Computed values

crystal; space group; case; functional; remark; result
MgO; -; H at the O position, N_defect = 1e20 cm^-3, charge state +1, free-carrier scattering omitted; HSE06 (partly with r2SCAN force constants) + T-matrix and Boltzmann transport; "the same calculation in r2SCAN missed its lab check on dopants that give free carriers; the defect's scattering is probably a little low"; "average phonon-defect scattering rate at 2 THz due to force-constant changes only 0.34 ns⁻¹; average phonon-defect scattering rate at 3 THz due to force-constant changes only 1.7 ns⁻¹; average phonon-defect scattering rate at 4 THz due to force-constant changes only 4.6 ns⁻¹; average phonon-defect scattering rate at 6 THz due to force-constant changes only 55 ns⁻¹; average phonon-defect scattering rate at 8 THz due to force-constant changes only 47 ns⁻¹; average phonon-defect scattering rate at 12 THz due to force-constant changes only 98 ns⁻¹"
gas-phase reaction [GaCl2(OAc)]2 → 2 GaCl2(OAc); -; -; a collision-limit estimate on r2SCAN-D4//PBE0-D3(BJ); not checked against measurements; "common logarithm of an upper bound on the high-pressure-limit rate constant in s⁻¹ at 200 °C 9.3; common logarithm of an upper bound on the high-pressure-limit rate constant in s⁻¹ at 300 °C 11.3; common logarithm of an upper bound on the high-pressure-limit rate constant in s⁻¹ at 400 °C 12.7"
gas-phase ion-pair formation e⁻ + MoMeF2 → MoF2⁻ + CH3⁺ + e⁻; -; -; B2GP-PLYP-D3(BJ)//ωB97X-D3(BJ); "not checked against measurements; a ground state's spin is unsure"; 0 K thermochemical threshold energy 11.02 eV
TiAl; P4/mmm; randomly placed Al atoms on Ti sites, 11.8 per 100 lattice sites, or 24% of the Ti sites; LDA on PBEsol geometries; -; Fermi-level DOS per atom 0.64 states/(eV atom)